Simulation summary

DFT (r2SCAN) run on Pt5Cu6Zn (space group Immm) finished: a-axis lattice constant = 3.834 Å, b-axis length = 7.267 Å, lattice parameter c = 11.47 Å
DFT (r2SCAN) run on AuGeP2 (space group I-42d) finished: a-axis lattice constant = 5.566 Å, lattice parameter c = 10.70 Å, ρ = 6.644 g/cm³, average nearest-neighbour interatomic distance = 2.367 Å, shortest interatomic contact = 2.354 Å
DFT (r2SCAN) run on MgRhZn (space group I4mm) finished: a-axis lattice constant = 3.131 Å, lattice parameter c = 9.118 Å
r²SCAN+D3(BJ) run on monoclinic Mo₃TiS₇Se (space group #6), arsenic dopant on a sulfur site (AsS) (site 6 of 7), 1 of 28 replaced finished: a-axis lattice constant = 5.603 Å, b-axis length = 3.204 Å, lattice parameter c = 12.37 Å, mean distance between the dopant and its 3 nearest neighbours = 2.642 Å, relative change in volume per atom = 0.533 %